{"formula": "ZrNbWPd", "sg": "Immm, #71", "case": "+1% axial strain in the [010] direction", "xc": "DFT (PBEsol)", "minimum optical phonon frequency ω_min at the Γ point (imaginary modes negative) [cm^-1]": 51.31}
{"formula": "Ti2NbN3", "sg": "Immm, #71", "xc": "DFT (PBEsol)", "minimum optical phonon frequency ω_min at the Γ point (imaginary modes negative) [cm^-1]": 130.4}
{"formula": "AgTaCl6", "sg": "R-3, #148", "case": "external pressure of 1.5 GPa", "xc": "r2SCAN meta-GGA", "minimum optical phonon frequency ω_min at the Γ point (imaginary modes negative) [cm^-1]": 53.02}
{"formula": "Cu3Au-type Pt3In", "case": "+1.2% axial strain in the [001] direction", "xc": "DFT (PBEsol)", "minimum optical phonon frequency ω_min at the Γ point (imaginary modes negative) [cm^-1]": 101.1}
{"formula": "NaCuSe", "sg": "Cmcm, #63", "case": "external pressure of 4 GPa", "xc": "r2SCAN meta-GGA", "minimum optical phonon frequency ω_min at the Γ point (imaginary modes negative) [cm^-1]": 55.57, "mean high-frequency relative permittivity": 6.312, "orientationally averaged refractive index in the long-wavelength limit": 2.512}
{"formula": "Cu2HgGeSe2Te2", "sg": "Fmm2, #42", "case": "ε_biax = +0.8% in the (010) plane", "xc": "PET-OMAD-S (machine-learned potential)", "minimum optical phonon frequency ω_min at the Γ point (imaginary modes negative) [cm^-1]": 29.11}
{"formula": "Ag3TaSSe3", "sg": "R3m, #160", "xc": "r²SCAN+D3(BJ)-ATM", "minimum optical phonon frequency ω_min at the Γ point (imaginary modes negative) [cm^-1]": 33.95, "mean high-frequency relative permittivity": 5.000, "orientationally averaged refractive index in the long-wavelength limit": 2.236, "birefringence Δn (ne − no)": 0.027}
{"formula": "2H-niobium diselenide", "xc": "r²SCAN+rVV10", "minimum optical phonon frequency ω_min at the Γ point (imaginary modes negative) [cm^-1]": 18.54}
{"formula": "Al5P3As2", "sg": "Imm2, #44", "xc": "r2SCAN meta-GGA", "minimum optical phonon frequency ω_min at the Γ point (imaginary modes negative) [cm^-1]": 92.57, "direction-averaged lattice contribution to the thermal conductivity at 300 K [W m⁻¹ K⁻¹]": 42.74, "orientation-averaged phonon thermal conductivity at 300 K for isotopically pure material [W m⁻¹ K⁻¹]": 42.74}
{"formula": "Rb4Li2BiSb", "sg": "Amm2, #38", "case": "+1.5% axial strain in the [001] direction", "xc": "DFT (PBEsol)", "minimum optical phonon frequency ω_min at the Γ point (imaginary modes negative) [cm^-1]": 43.10}
{"formula": "sanmartinite (zinc tungstate)", "case": "+2.4% axial strain in the [001] direction", "xc": "r2SCAN meta-GGA", "minimum optical phonon frequency ω_min at the Γ point (imaginary modes negative) [cm^-1]": 84.14, "mean high-frequency relative permittivity": 4.930, "orientationally averaged refractive index in the long-wavelength limit": 2.220, "experiment": "unstrained ZnWO4 (P2/c): refractive index = 2.19 (single crystal, at 633 nm)"}
{"formula": "HfNiCuIn", "sg": "F-43m, #216", "case": "-3% biaxial strain parallel to (001), zero out-of-plane strain", "xc": "PET-OMat-S (machine-learned potential)", "minimum optical phonon frequency ω_min at the Γ point (imaginary modes negative) [cm^-1]": 147.2}
{"formula": "Fe3Pb", "sg": "P63/mmc, #194", "xc": "r2SCAN meta-GGA", "minimum optical phonon frequency ω_min at the Γ point (imaginary modes negative) [cm^-1]": 72.97}
{"formula": "tungsten digermanide", "sg": "I4/mmm, #139", "case": "+1% axial strain along [110] at fixed cross-section", "xc": "HSE06 hybrid DFT", "minimum optical phonon frequency ω_min at the Γ point (imaginary modes negative) [cm^-1]": 157.0}
{"formula": "In3CuCl4", "sg": "I-42m, #121", "xc": "PET-OMat-S (machine-learned potential)", "minimum optical phonon frequency ω_min at the Γ point (imaginary modes negative) [cm^-1]": -42.36}
{"formula": "MgHg5Se4Te2", "sg": "P31m, #157", "xc": "r2SCAN meta-GGA", "minimum optical phonon frequency ω_min at the Γ point (imaginary modes negative) [cm^-1]": 17.48}